{"compound": "tetragonal Pd2AuAl3", "space_group": "P4/mmm, No. 123", "method": "r²SCAN", "4d-projected electron count per Pd site in the occupied bands": 9.4, "DOS-weighted average of E − EF over occupied Pd 4d states [eV]": -4.24, "5d-projected electron count per Au site in the occupied bands": 9.6, "DOS-weighted average of E − EF over occupied Au 5d states [eV]": -6.07, "3p-projected electron count per Al site in the occupied bands": 2.3, "DOS-weighted average of E − EF over occupied Al 3p states [eV]": -4.64}